Computed values

Zr2Sn3Se10 in C2/m, sheet, 1 layer by PET-OMat-S+D3(BJ) (machine-learned potential) => cleavage energy E$_{cl}$ 0.4 J m-2
Br$_{6}$Li$_{2}$Ru in No. 162, atomically thin sheet, 2L by r2SCAN+D3(BJ) (remark: doubtful: the run may have ended in a false, metastable or unconverged electronic or spin state) => cleavage energy E$_{cl}$ 0.2 J m-2